Calculated properties

[DFT-LDA] moncheite (platinum ditelluride) (remark: without LO-TO splitting): highest phonon wavenumber at q = 0 (without LO–TO splitting) = 172 cm⁻¹
[PET-MAD-S 1.6+D3(BJ) (machine-learned potential)] monoclinic Sr2InNbN4 in C2/m: K0 = 155 GPa
[Stillinger-Weber (force field)] monoclinic Cd4Zn4STe7 in Cm, (100) in-plane biaxial strain of -2%: atomic volume = 29 Å^3/atom
[GGA-PBE] AlBNSb in Pmm2: lowest zone-center optical phonon frequency (negative if imaginary) = 117.9 cm⁻¹
[GGA-PBEsol] tetragonal tungsten phosphide (WP) in I41md, lattice fixed to that of TaP: average nearest-neighbour interatomic distance = 2.517 Å, mean distance between the tungsten site and the 6 closest atoms = 2.517 Å
[GGA-PBEsol] KAlSTe in Pmm2: formation enthalpy = -0.8 eV per atom
[r²SCAN] trigonal PtCuAl in P3m1, 9 GPa: DOS within ~0.2 eV of EF = 0.420 states/eV per atom, average vF = 7.396 10⁵ m/s
[DFT-LDA] tetragonal ordered Si0.5Ge0.25Sn0.25 in P-4m2, (001)-plane biaxial strain: +2.4%, cell clamped out of plane: strain energy = 12.95 meV atom⁻¹, direction-averaged in-plane stress σip (positive for tension) = 3.578 GPa
[PBE+D3(BJ)] rhombohedral Bi2Sb2S3Se3 in R3m, uniaxial [1-100] strain of +1.5%, laterally clamped (remark: doubtful): harmonic mean of the directional hole effective masses = 0.457 m₀
[PET-OMat-S (machine-learned potential)] hexagonal germanium telluride (GeTe) in P63mc (remark: doubtful: it includes the strain energy of another functional's geometry): energy relative to the rock-salt phase = 97.78 meV atom⁻¹
[GGA-PBE] ordered Hg0.5Zn0.5Cl2, ultrathin sheet: calculated direct band gap = 2.464 eV
[GGA-PBE] rutile CrO2 in P42/mnm (remark: doubtful): maximum site-projected spin moment = 2.108 Bohr magnetons
[MACE-MPA-0 (machine-learned potential)] rhombohedral KSbO2 in R-3m (remark: without LO-TO splitting): highest phonon wavenumber at q = 0 (without LO–TO splitting) = 319 cm⁻¹
[DFT-LDA] rhombohedral ordered In0.5Ga1.5O3 in R3, (0001) in-plane biaxial strain of +1%: unit-cell edge length a = 5.141 Å, unit cell dimension c = 13.44 Å, mass per unit volume = 6.799 g/cc, average nearest-neighbour interatomic distance = 1.950 Å, shortest O–neighbor distance in the first coordination shell = 1.924 Å, distance from oxygen to the furthest atom in its first coordination sphere = 2.255 Å
[MACE-MPA-0 (machine-learned potential)] trigonal ordered Hg0.375Zn0.625S in P3m1, (0001)-plane biaxial strain: +3%, cell clamped out of plane: strain energy = 15.81 meV atom⁻¹, direction-averaged in-plane stress σip (positive for tension) = 3.458 GPa
[r²SCAN] tetragonal SrZrPd4Ga4 in P4mm, (001) in-plane biaxial strain of -4.5%: DOS within ~0.2 eV of EF = 0.603 states/eV per atom